Computed values

compound & symmetry & case & measured & theory & remark & computed lowest direct band-gap energy E$_{dir}$ [eV] \\
\hline
FrK$_{2}$NbO$_{4}$ (100) & I-42m & t$_{film}$ = 13.0 Å & - & HISS & - & 5.065 \\
PtSnS & Pca21 & (100) surface, 12.2 Å film & - & r2SCAN & doubtful: the gap is so narrow that the bands may be crossed or inverted & 0.335 \\
Li$_{2}$TiN$_{2}$ (11-20) & P-3m1 & t$_{film}$ = 4.6 Å & - & LDA & - & 0.749 \\
AgBS$_{2}$ & - & slab model of the (100) surface, around 13 Å in thickness, indices relative to the ordered structure's axes, outermost S exchanged for O & - & HISS & - & 2.916 \\
ordered Ga$_{0.6}$Al$_{0.4}$As (100) & I-4m2 & t$_{film}$ = 8.0 Å & Ga0.6Al0.4As (alloy, F-43m): band gap = 1.92 eV (film, 296 K, band-edge photoluminescence peak energy, composition by AES) & LDA & - & 1.399 \\
LaYO3 & P6/mmm & - & - & r2SCAN & - & 2.240 \\
ZnO & I4cm & - & ZnO (wurtzite, P63mc): band gap = 3.2 eV & PBEsol & - & 0.921 \\
LiAlP2S6 & C2/c & sheet, 1 layer & - & HSEsol & - & 4.075 \\
NaIBr$_{3}$ (100) & P-1 & t$_{film}$ = 11.1 Å & - & HSE06 & - & 2.407 \\
Pb3Sn3S2Se4 & P-3m1 & (10-10) surface, 3.6 Å film & - & HSE06 & - & 1.466 \\
Sr$_{2}$CdSb$_{2}$ (110) & Cmc2$_{1}$ & t$_{film}$ = 9.1 Å & - & HSE06 & - & 1.250 \\
AgAlS2 & Pna21 & (100) surface, 16.4 Å film & bulk AgAlS2 (chalcopyrite, I-42d): band gap = 3.13 eV & HSE06 & - & 2.867 \\